Calculated properties

HfZrTi6N8 in P2/m; PET-MAD-S 1.6 (machine-learned potential); V/N 10.1 Å³/atom
MnP-type palladium monosilicide in Pnma, No. 62, (100) surface plane, 8.3 Å film; DFT-PBE; D(E) averaged from about 0.2 eV below to about 0.2 eV above E$_F$ 0.387 states/eV per atom